## Cu6 cluster on H-terminated Si(111) (one H per top Si atom), minimum-energy configuration found, non-reacted with the surface
rev-vdW-DF2 results
remark: the same calculation in r2SCAN+rVV10 missed its lab check; an atom lies within the surface; includes the cost of raising sunken adatoms to the surface; includes a change of depth between the clusters; a larger cell may hold a lower, longer shape; rests on an intact structure that is metastable against reacting with the surface
energy required to detach a single atom from the cluster onto the bare surface as an isolated adatom: 1.48 eV

## Mn3 cluster adsorbed on clean InP(110), minimum-energy configuration found, non-reacted with the surface
DFT-PBEsol results
remark: the same calculation in r2SCAN+rVV10 missed its lab check; an atom lies within the surface; includes a change of depth between the clusters; the intact adatom is only metastable; rests on an intact structure that is metastable against reacting with the surface; the flat form isn't level
energy required to detach a single atom from the cluster onto the bare surface as an isolated adatom: 1.01 eV